First-principles data

Task: estimate the r²SCAN result for Pt4Cu (I4/m).
Answer: net magnetization 0.00 μB/atom

Q: What does r²SCAN give for PbBe35(CN2)36 (I-42m)?
A: The net magnetization is 0.00 μB/atom.

Task: estimate the HSE06 result for La11LuGa20O48 (F222).
Answer: net magnetization 0.00 μB/atom

Q: What does r²SCAN give for Pr3PdPt8 (R3m) (remark: 4f moments left out)?
A: The net magnetization is 0.00 μB/atom.

Task: estimate the r²SCAN result for AuSi (Pnma).
Answer: net magnetization 0.00 μB/atom

Task: estimate the r²SCAN+rVV10 result for Cd2SnSiP4 (I-4).
Answer: net magnetization 0.00 μB/atom

Task: estimate the r²SCAN result for CaBi2S2F4 (I4/mmm).
Answer: net magnetization 0.00 μB/atom

Q: What does r²SCAN+rVV10 give for Cu4Zn5 (P4/mmm)?
A: The net magnetization is 0.00 μB/atom.

Task: estimate the r²SCAN+rVV10 result for Ca5Ge2Bi (I4/mcm) (remark: the magnetic order is undecided).
Answer: net magnetization 0.12 μB/atom

Q: What does r²SCAN+rVV10 give for MgNbBr6 (P-31c)?
A: The net magnetization is 0.12 μB/atom.

Q: What does r²SCAN+rVV10 give for Ba2InSbSe5 (Cmc21)?
A: The net magnetization is 0.00 μB/atom.

Q: What does r²SCAN+rVV10 give for yavapaiite-type BaZr(PO4)2?
A: The net magnetization is 0.00 μB/atom.